Simulation summary

Formula & Case & Method & Remark & Etch product desorption energy [eV] \\
\hline
bare α-Al2O3(0001) & reaction AlCl3(TMEDA)* + 3 H* (on O) → Al vacancy holding 3 H + AlCl3(TMEDA)(g) (TMEDA = tetramethylethylenediamine) at a top Al atom (originally bonded to 3 O), 1.37 nm² cell & HSE06-D3(BJ)//r2SCAN+rVV10 & not checked against measurements; a state may be metastable & 3.83 \\